formula; space group; system; method; remark; ionization energy [eV]
delafossite LaCuO2; R-3m; (11-20) surface, 3.8 Å film; DFT-PBE; -; 4.06
Nowotny–Juza LiMgAs; -; (110) slab, film 6.6 angstroms in thickness; DFT-r2SCAN; -; 4.72
CdHgZnS3; P3m1, #156; (11-20) slab, film 4.1 angstroms in thickness; DFT-PBE; -; 5.92
MoSe2; -; P replacing Se (PSe) in a sheet, dopant: P, 12.5%; DFT-r2SCAN; doubtful; 5.44